Simulation summary

We ran DD-r²SCAN on germanium substituting for zinc (Ge_Zn) in zinc telluride (most favourable atomic arrangement for each defect charge) (remark: not checked against measurements) and found that its isotropic principal value of the elastic dipole (positive if it expands the crystal) (charge 0) is 5.5 eV.